DFT results

PdV2S5 (space group C2/m) by r²SCAN → elastic constant C44 19.8 GPa, elastic constant C55 1.6 GPa, elastic constant C66 35.9 GPa, elastic constant C15 -4.9 GPa, elastic constant C25 -1.8 GPa, elastic constant C35 -1.4 GPa
V2ZnO4 (space group P1) by r²SCAN+U → elastic constant C44 59.1 GPa, elastic constant C55 58.0 GPa, elastic constant C66 71.1 GPa, elastic constant C14 14.7 GPa, elastic constant C15 1.1 GPa, elastic constant C16 -0.7 GPa
VTi2O6 (space group Pnnm) by r²SCAN+U → elastic constant C44 108 GPa, elastic constant C55 70.9 GPa, elastic constant C66 92.9 GPa
LaRbCs2F6 (space group P2_1/c) by r²SCAN → elastic constant C11 39.1 GPa, elastic constant C12 26.6 GPa, elastic constant C13 21.2 GPa, elastic constant C22 41.1 GPa, elastic constant C23 17.9 GPa, elastic constant C33 43.9 GPa